NpBr3 (P63/m), +2.4% biaxial strain in the (0001) plane, other dimensions held by DFT-PBEsol → mean distance to the nearest neighbour 3.013 Å, shortest distance from Br to its first shell of neighbours 3.013 Å, longest distance from Br to its first shell of neighbours 3.610 Å
tetragonal TiCr2Ag9 (P4/mmm), in the TiCr2Pt9 lattice by DFT (r2SCAN) → mean distance to the nearest neighbour 2.755 Å, mean distance from the Ag site to its 12 nearest neighbours 2.762 Å
tetragonal Y2AsBi (P4/mmm), in the Y2AsSb lattice by DFT (r2SCAN) → mean distance to the nearest neighbour 3.014 Å, mean distance from the Bi site to its 6 nearest neighbours 3.015 Å
monoclinic ZrAl6 (C2/m), in the TiAl6 lattice by DFT-PBEsol → mean distance to the nearest neighbour 2.761 Å, mean distance from the Zr site to its 12 nearest neighbours 2.863 Å
Rb2TaNbO6 (Imm2), +2.25% shear strain between [010] and [100] by hybrid DFT (HSE06) → mean distance to the nearest neighbour 2.078 Å, shortest distance from O to its first shell of neighbours 1.856 Å, longest distance from O to its first shell of neighbours 2.006 Å
monoclinic HgInSb (C2/m), in the HgBiSb lattice by DFT-PBEsol → mean distance to the nearest neighbour 3.018 Å, mean distance from the In site to its 6 nearest neighbours 3.093 Å
orthorhombic MgLa3N (Pmmm), under biaxial strain of -3% in the (010) plane, other dimensions fixed by DFT (r2SCAN) → mean distance to the nearest neighbour 2.739 Å, shortest distance from N to its first shell of neighbours 2.516 Å, longest distance from N to its first shell of neighbours 2.585 Å
tetragonal La2TiN2Te2 (I4/mmm), in the La2TiN2Se2 lattice by DFT (r2SCAN) → mean distance to the nearest neighbour 2.443 Å, mean distance from the Te site to its first shell of neighbours 2.826 Å